First-principles data

Crystal & Symmetry & Theory & Volumetric mass density [g/cm³] & ⟨d$_{NN}$⟩ [Å] & Lattice parameter a [Å] & Lattice parameter b [Å] & c [Å] & Conventional-cell β [degrees] \\
\hline
Ag$_2$B$_2$Te$_3$Se & C2 & HSE06 & 6.367 & 2.313 & 11.43 & 6.132 & 5.947 & 119.0 \\